First-principles data

formula, case, method, atoms-in-molecules (AIM) charge on Ga in the ground state [e], "Ga Bader charge (core-hole state, incl. hole charge) [e]"
bare GaN(10-10) surface, "surface Ga atom (bonded to 3 N, and to O of the adsorbate; level with the adsorbate-free surface's top heavy atom) beside intact adsorbed N2O, at a coverage of 1.01/nm²", r2SCAN on r2SCAN+rVV10 geometries, 1.67, 1.97